orthorhombic Ir2 Mg1 Zn3 (Cmmm)
functional: DFT-r2SCAN
real permittivity ε′ at 633 nm: -1.1
ε_2 at 633 nm: 17